Simulation summary

monoclinic Ta<sub>2</sub>As<sub>2</sub>P [Cm] by PBEsol → D(E) averaged from about 0.2 eV below to about 0.2 eV above E<sub>F</sub> 0.499 states/eV per atom
tetragonal LaCoGe [P4/nmm], -0.75% equibiaxial strain in (001) by r2SCAN (remark: doubtful: it relaxed to a cell whose proportions differ from the given one's by over 8%) → D(E) averaged from about 0.2 eV below to about 0.2 eV above E<sub>F</sub> 0.676 states/eV per atom, spin polarization near E<sub>F</sub> -26.54 %, maximum local spin moment 1.387 μ_B, orbital moment m<sub>orb</sub> of the most strongly magnetic element 0.061 μ_B, strain energy 1.167 meV/atom, half-trace of the in-plane stress tensor (compression negative) -0.683 GPa
Hf2NbSe2Te4 [P3m1], +3% biaxial strain in the (0001) plane by r2SCAN+D3(BJ) → D(E) averaged from about 0.2 eV below to about 0.2 eV above E<sub>F</sub> 0.382 states/eV per atom, strain energy 15.10 meV/atom, half-trace of the in-plane stress tensor (compression negative) 3.048 GPa
tetragonal AuAgSn<sub>4</sub> [I-4m2] by WC → D(E) averaged from about 0.2 eV below to about 0.2 eV above E<sub>F</sub> 0.479 states/eV per atom
Pt3NiGe4 [Pm] by r2SCAN+rVV10 → D(E) averaged from about 0.2 eV below to about 0.2 eV above E<sub>F</sub> 0.287 states/eV per atom
La2CoAuC [P4/mmm] by r2SCAN (remark: doubtful: the average over energy may be far from the value at the Fermi level itself, and can even change the other way) → D(E) averaged from about 0.2 eV below to about 0.2 eV above E<sub>F</sub> 0.524 states/eV per atom
TiPbSe [P4/nmm] by LDA → D(E) averaged from about 0.2 eV below to about 0.2 eV above E<sub>F</sub> 0.593 states/eV per atom
tetragonal HfTaGe [I4/mmm] by r2SCAN → D(E) averaged from about 0.2 eV below to about 0.2 eV above E<sub>F</sub> 0.405 states/eV per atom, G<sub>VRH</sub> 76.83 GPa, polycrystalline Young's modulus (Hill) 199.9 GPa, elastic stiffness coefficient c<sub>11</sub> 218.4 GPa, elastic stiffness coefficient c<sub>12</sub> 173.6 GPa, elastic stiffness coefficient c<sub>13</sub> 97.12 GPa
tetragonal Al<sub>3</sub>N<sub>2</sub>As [I-4m2] by r2SCAN → D(E) averaged from about 0.2 eV below to about 0.2 eV above E<sub>F</sub> 0.047 states/eV per atom, G<sub>VRH</sub> 73.52 GPa, polycrystalline Young's modulus (Hill) 188.2 GPa, elastic stiffness coefficient c<sub>11</sub> 267.4 GPa, elastic stiffness coefficient c<sub>12</sub> 65.77 GPa, elastic stiffness coefficient c<sub>13</sub> 119.8 GPa
trigonal V<sub>4</sub>Mo<sub>3</sub>Ir<sub>2</sub> [P-3m1], at 8 GPa by PBEsol → D(E) averaged from about 0.2 eV below to about 0.2 eV above E<sub>F</sub> 0.947 states/eV per atom
Ta4VW [C2/m], +2.25% shear strain between [010] and [001] by vdW-DF2 → D(E) averaged from about 0.2 eV below to about 0.2 eV above E<sub>F</sub> 1.253 states/eV per atom
Ca2Ir4CdSi3 [P-4m2] by PBEsol → D(E) averaged from about 0.2 eV below to about 0.2 eV above E<sub>F</sub> 0.326 states/eV per atom, G<sub>VRH</sub> 47.84 GPa, polycrystalline Young's modulus (Hill) 130.2 GPa, elastic stiffness coefficient c<sub>11</sub> 216.6 GPa, elastic stiffness coefficient c<sub>12</sub> 116.6 GPa, elastic stiffness coefficient c<sub>13</sub> 127.7 GPa
monoclinic Lu<sub>3</sub>ScHfN<sub>4</sub> [Cm], +4.5% [010]/[100] shear strain by optPBE-vdW → D(E) averaged from about 0.2 eV below to about 0.2 eV above E<sub>F</sub> 0.319 states/eV per atom
tetragonal TaAu<sub>6</sub>Sb [P4/mmm] by TM → D(E) averaged from about 0.2 eV below to about 0.2 eV above E<sub>F</sub> 0.735 states/eV per atom
rhombohedral Ga<sub>4</sub>SbBi<sub>3</sub> [R3m], +3.38% [1-100]/[0001] shear strain by r2SCAN → D(E) averaged from about 0.2 eV below to about 0.2 eV above E<sub>F</sub> 0.052 states/eV per atom, strain energy 2.625 meV/atom, shear stress 0.802 GPa
ScPdGa [P-6m2] by HSE06 → D(E) averaged from about 0.2 eV below to about 0.2 eV above E<sub>F</sub> 0.379 states/eV per atom, Fermi-surface average of v<sub>F</sub> 6.318 10⁵ m/s